First-principles data

Within PET-OMat-S (machine-learned potential), ZrTiGeSi3 [C2] is found to have a lowest optical phonon at the zone centre (negative if imaginary) of 131.9 cm⁻¹. ScGaAlN3 [Imm2] (at 5 GPa) was studied in evGW@r²SCAN, where its calculated smallest direct gap equals 4.051 eV. Ba2Y2LiAg3 [I4mm] was studied in DFT (r2SCAN), where its lattice constant a equals 5.418 Å, its lattice constant c equals 15.79 Å, its density equals 5.612 g/cm³, its mean distance to the nearest neighbour equals 3.189 Å, its shortest distance from Ag to its first shell of neighbours equals 3.045 Å and its longest distance from Ag to its first shell of neighbours equals 3.834 Å. Within DFT (LDA), monoclinic FeCr₂S₄ [C2/m] (-2.4% biaxial strain in the (001) plane) is found to have a density of states within about 0.2 eV of the Fermi level of 0.675 states/eV per atom. Within DFT (r2SCAN), monoclinic Ag₂CdSiSe₃Te [Cm] (+3% biaxial strain in the (100) plane) is found to have a lowest optical phonon at the zone centre (negative if imaginary) of 27.53 cm⁻¹. tetragonal ordered Ga₀.₂₅Al₀.₇₅N [P4̄m2] (+2% biaxial strain in the (100) plane) was studied in PET-OMat-S (machine-learned potential), where its mean lattice thermal conductivity at 300 K equals 86.49 W/(m K), its lattice thermal conductivity across the c axis at 300 K equals 105.2 W/(m K), its lattice thermal conductivity along the c axis at 300 K equals 49.10 W/(m K) and its mean lattice thermal conductivity at 300 K with a single isotope of each element equals 89.18 W/(m K). In the lab, Ni3As2O8 (monoclinic, P21/c) shows a density of 5.37 g/cm³. triclinic Ni₃As₂O₈ [P1̄] was studied in DFT (r2SCAN), where its density equals 4.951 g/cm³, its mean distance to the nearest neighbour equals 1.749 Å, its lattice constant a equals 4.931 Å, its lattice constant b equals 5.387 Å, its lattice constant c equals 6.579 Å and its mean distance from the Ni site to its 4 nearest neighbours equals 1.973 Å. Within AM05, In3Ga4PAs6 [Cm] (remark: doubtful: it includes the strain energy of another functional's geometry) is found to have a formation energy of -0.27 eV/atom. rhombohedral NaP₃ [R3̄m] was studied in DFT-PBEsol, where its calculated smallest direct gap equals 0.770 eV. tetragonal CuAgIn₂S₄ [I4̄] was studied in WC, where its volume equals 22.7 Å³/atom. Within hybrid DFT (HSE06), tetragonal Fe₂NiZnC [P4/mmm] (remark: doubtful) is found to have a volume of 11.4 Å³/atom. Within r²SCAN+SOC, NbAuIn2 [P4/mmm] (on the lattice of NbCuIn2) is found to have a density of states within about 0.2 eV of the Fermi level of 0.259 states/eV per atom and a mean Fermi velocity of 5.826 10⁵ m/s.